DFT results

We ran r2SCAN on a neutral Sb-on-As antisite in Y6As2SbBi3 (space group P-1) (36-atom cell) and found that its mean outward shift of the defect site's first shell of neighbours is 0.097 Å and its largest shift of a host atom is 0.119 Å.
When a neutral Al vacancy (V_Al) (next to 10 Al and 4 Cr) in Al₂Cr (space group Cmcm, No. 63) (48-atom host supercell) is calculated with r2SCAN, the mean outward shift of the defect site's first shell of neighbours is -0.058 Å and the largest shift of a host atom is 0.301 Å.
We ran r2SCAN on a neutral La-on-Rh antisite in LaRh2Cu4 (space group I4/mmm) (28-atom cell) and found that its mean outward shift of the defect site's first shell of neighbours is 0.142 Å and its largest shift of a host atom is 0.205 Å.
We ran r2SCAN on a neutral Ga-on-Pt antisite (Ga_Pt) in GaIn₈Pt₃ (space group Pm3̄m, No. 221) (24-atom host supercell) and found that its mean outward shift of the defect site's first shell of neighbours is 0.077 Å and its largest shift of a host atom is 0.077 Å.
When a neutral S vacancy (V_S) in AlS₂Sn (space group R3̄m, No. 166) (28-atom host supercell) is calculated with r2SCAN, the mean outward shift of the defect site's first shell of neighbours is 0.269 Å and the largest shift of a host atom is 0.269 Å.
We ran r2SCAN on a neutral Si vacancy (V_Si) in AlCaPdSi₂ (space group I4̄m2, No. 119) (45-atom host supercell) and found that its mean outward shift of the defect site's first shell of neighbours is -0.167 Å and its largest shift of a host atom is 0.491 Å.
When a neutral Ge vacancy (V_Ge) (5-fold site) in Ge₇Ir₅ (space group I4mm, No. 107) (36-atom host supercell) is calculated with r2SCAN, the mean outward shift of the defect site's first shell of neighbours is 0.064 Å and the largest shift of a host atom is 0.238 Å.
We ran r2SCAN on a neutral Co-on-Si antisite in CoAlSi (space group P21/m) (36-atom cell) and found that its mean outward shift of the defect site's first shell of neighbours is -0.062 Å and its largest shift of a host atom is 0.214 Å.
When a neutral vanadium-on-Pt antisite in Pt₂Se₁₀Sn₂V (space group P3̄m1, No. 164) (45-atom host supercell) is calculated with rVV10, the mean outward shift of the defect site's first shell of neighbours is -0.001 Å and the largest shift of a host atom is 0.199 Å.
We ran PBEsol on a neutral U vacancy (V_U) in InPdU (space group P31m, No. 157) (27-atom host supercell) and found that its mean outward shift of the defect site's first shell of neighbours is -0.025 Å and its largest shift of a host atom is 0.461 Å.
When a neutral O vacancy in K4OBr2 (space group I4/mmm) (35-atom cell) is calculated with r2SCAN, the mean outward shift of the defect site's first shell of neighbours is 0.193 Å and the largest shift of a host atom is 0.373 Å.
We ran r2SCAN on a neutral Pd vacancy (V_Pd) in Ag₂PdPt₅ (space group C2/m, No. 12) (32-atom host supercell) and found that its mean outward shift of the defect site's first shell of neighbours is -0.069 Å and its largest shift of a host atom is 0.080 Å.
When a neutral Pt vacancy (V_Pt) in Ag₄Pd₅Pt (space group P4/mmm, No. 123) (40-atom host supercell) is calculated with r2SCAN, the mean outward shift of the defect site's first shell of neighbours is -0.063 Å and the largest shift of a host atom is 0.105 Å.
When a neutral Se vacancy (V_Se) in GeI₂SeSr₄ (space group P2/m, No. 10) (32-atom host supercell) is calculated with r2SCAN, the mean outward shift of the defect site's first shell of neighbours is -0.020 Å and the largest shift of a host atom is 0.047 Å.
When a neutral As-on-Sb antisite in B4PAs2Sb (space group Pmm2) (32-atom cell) is calculated with r2SCAN, the mean outward shift of the defect site's first shell of neighbours is -0.121 Å and the largest shift of a host atom is 0.122 Å.
We ran r2SCAN on a neutral Br vacancy (V_Br) (4-fold site) in KBr₃ (potassium tribromide) (space group R3̄m, No. 166) (32-atom host supercell) and found that its mean outward shift of the defect site's first shell of neighbours is -1.397 Å and its largest shift of a host atom is 1.397 Å.
We ran HSE06 on a neutral O vacancy (V_O) (5-fold site) in Mg₆MnO₈ (space group Fm3̄m, No. 225) (30-atom host supercell) and found that its mean outward shift of the defect site's first shell of neighbours is 0.047 Å and its largest shift of a host atom is 0.156 Å.
We ran r2SCAN on a neutral Ni vacancy (V_Ni) (site 1 of 2) in NbNi₂ (space group P6₃/mmc, No. 194) (36-atom host supercell) and found that its mean outward shift of the defect site's first shell of neighbours is -0.132 Å and its largest shift of a host atom is 0.141 Å.
When a neutral Al-on-As antisite (site 7 of 7) in In4GaAl2As7 (space group P1) (28-atom cell) is calculated with PBEsol, the mean outward shift of the defect site's first shell of neighbours is 0.045 Å and the largest shift of a host atom is 0.138 Å.
When a neutral O vacancy (V_O) (site 1 of 4) in AuO₈RbS₂ (space group P1̄, No. 2) (36-atom host supercell) is calculated with HSE06, the mean outward shift of the defect site's first shell of neighbours is -0.470 Å and the largest shift of a host atom is 1.394 Å.
When a neutral Cs vacancy (V_Cs) in BiCsGaH (space group P3m1, No. 156) (36-atom host supercell) is calculated with r2SCAN, the mean outward shift of the defect site's first shell of neighbours is -0.307 Å and the largest shift of a host atom is 0.355 Å.
We ran PBEsol on a neutral Zn-on-Cu antisite (Zn_Cu) in Al₂Cu₄MnZn (space group P4/mmm, No. 123) (32-atom host supercell) and found that its mean outward shift of the defect site's first shell of neighbours is 0.020 Å and its largest shift of a host atom is 0.060 Å.
We ran PBEsol on a neutral Ag vacancy in AgC2N2H4S (space group P-1) (60-atom cell) and found that its mean outward shift of the defect site's first shell of neighbours is 0.131 Å and its largest shift of a host atom is 0.492 Å.
We ran r2SCAN on a neutral Zn vacancy (V_Zn) (site 2 of 2) in CdMg₃S₆Zn₂ (space group R3m, No. 160) (48-atom host supercell) and found that its mean outward shift of the defect site's first shell of neighbours is 0.111 Å and its largest shift of a host atom is 0.272 Å.